PtSi in contact with Si(100), with interfacial Sr / r2SCAN meta-GGA / interfacial energy per unit area (γ_int) 0.45 J/m²
PdSi in contact with GaSb(100) / r2SCAN meta-GGA / interfacial energy per unit area (γ_int) 0.53 J/m²